DFT results

* VTlTeO6 (Ima2, no. 46): r2SCAN+U volumetric mass density 6.26 g/cc, decomposition energy (negative if stable) -13 meV/atom
* VLaSrO5 (P2_1/c, no. 14): r2SCAN volumetric mass density 4.72 g/cc, decomposition energy (negative if stable) -1 meV/atom, cohesive energy 6.36 eV atom⁻¹
* Be7B3 (Im-3m, no. 229): r2SCAN volumetric mass density 2.09 g/cc, decomposition energy (negative if stable) 196 meV/atom, cohesive energy 4.37 eV atom⁻¹, electronic DOS g(E_F) 0.14 per eV per atom
* CsIn3F6 (Fm-3m): r2SCAN+rVV10 volumetric mass density 5.37 g/cc, decomposition energy (negative if stable) 234 meV/atom, cohesive energy 3.75 eV atom⁻¹, electronic DOS g(E_F) 0.07 per eV per atom
* SnCdAgLiSe4 (I-4, no. 82): r2SCAN volumetric mass density 5.08 g/cc, decomposition energy (negative if stable) 7 meV/atom, cohesive energy 3.03 eV atom⁻¹
* FeSrO4 (I4_1/a, no. 88): r2SCAN+U volumetric mass density 4.18 g/cc, decomposition energy (negative if stable) 214 meV/atom
* BiCs3Te3 (C2/c, no. 15): r2SCAN+rVV10 volumetric mass density 4.80 g/cc, cohesive energy 2.73 eV atom⁻¹
* HfFe4P12 (Im-3): r2SCAN volumetric mass density 5.60 g/cc, decomposition energy (negative if stable) 86 meV/atom, cohesive energy 4.29 eV atom⁻¹, electronic DOS g(E_F) 0.05 per eV per atom
* Sb2O(SO4)2 (P41212): r2SCAN volumetric mass density 3.90 g/cc, decomposition energy (negative if stable) -9 meV/atom, cohesive energy 4.22 eV atom⁻¹
* Zr5SnTe2 (I4/mcm): r2SCAN+rVV10 volumetric mass density 7.84 g/cc, decomposition energy (negative if stable) 68 meV/atom, cohesive energy 5.48 eV atom⁻¹, electronic DOS g(E_F) 0.91 per eV per atom
* NbTi4CN4 (R3m, no. 160): r2SCAN volumetric mass density 5.93 g/cc, decomposition energy (negative if stable) 41 meV/atom, cohesive energy 6.83 eV atom⁻¹, electronic DOS g(E_F) 0.41 per eV per atom
* CoLiK2H6 (R-3m, no. 166): r2SCAN+rVV10 volumetric mass density 2.24 g/cc, decomposition energy (negative if stable) 26 meV/atom, cohesive energy 2.61 eV atom⁻¹